First-principles data

When Ni4Cu3Zn [I4/mmm] is calculated with r²SCAN, the lattice constant a is 3.970 angstrom, the unit-cell edge length c is 11.21 angstrom, the mass density is 9.227 g/cm3, the mean nearest-neighbour (NN) spacing is 2.421 angstrom and the shortest nearest-neighbor distance is 2.416 angstrom. When C-site Si in MAX-phase Ti2GaC (25% Si) is calculated with r²SCAN, the lattice constant a is 3.042 angstrom, the unit-cell edge length c is 14.22 angstrom, the average distance from the impurity site to the 6 nearest atoms is 2.692 angstrom and the per-atom volume change ΔV/V0 is 4.729 %. We ran r²SCAN on RuCu4Al5 [Cm] and found that its lattice constant a is 12.15 angstrom, its b-axis length is 4.077 angstrom and its unit-cell edge length c is 6.709 angstrom. When Cd2Zn2Se3Te [R3m] is calculated with HSE, the lattice constant a is 4.266 angstrom, the unit-cell edge length c is 41.91 angstrom, the mass density is 5.430 g/cm3, the mean nearest-neighbour (NN) spacing is 2.576 angstrom and the shortest nearest-neighbor distance is 2.461 angstrom. We ran r²SCAN on MgTiF6 [R-3] (remark: doubtful: the cell may not be fully relaxed) and found that its lattice constant a is 5.423 angstrom and its unit-cell edge length c is 13.31 angstrom. When As substituting for Sn (site 1 of 2) in Sn3Si5 [I-42m] (1 in 15) is calculated with r²SCAN, the lattice constant a is 5.847 angstrom, the unit-cell edge length c is 11.67 angstrom, the average distance from the impurity site to the 4 nearest atoms is 2.478 angstrom and the per-atom volume change ΔV/V0 is -1.008 %. We ran r²SCAN on MgZrSi2O7 [C2] and found that its lattice constant a is 6.507 angstrom, its b-axis length is 8.453 angstrom and its unit-cell edge length c is 4.715 angstrom. When Ge-site Fe in Ti5Ge3 [P63/mcm] (1 in 12) is calculated with r²SCAN, the lattice constant a is 7.525 angstrom, the unit-cell edge length c is 5.197 angstrom, the average distance from the impurity site to the 11 nearest atoms is 2.690 angstrom and the per-atom volume change ΔV/V0 is -0.671 %.